First-principles data

[DFT-PBEsol] AlGaP₂ [P3m1, No. 156], (0001) in-plane biaxial strain of -2%: S-wave velocity of the polycrystalline material = 3.799 km s⁻¹, θ_D from the mean sound velocity = 467.1 K
[PET-OMAD-S (machine-learned potential)] Zn₃MgLi₄As₄ [P-43m, No. 215]: S-wave velocity of the polycrystalline material = 3.008 km s⁻¹, θ_D from the mean sound velocity = 380.7 K